How well do first-principles methods describe G-Nd2Si2O7?

Density
- calculated, DFT-r2SCAN: 4.98 g/cm³
- measured: 5.04 g/cm³ (type G (pseudo-orthorhombic, P21/n), powder, X-ray density)
- measured: 5.01 g/cm³ (type G (pseudo-orthorhombic, P21/n), powder, 293 K, pycnometer)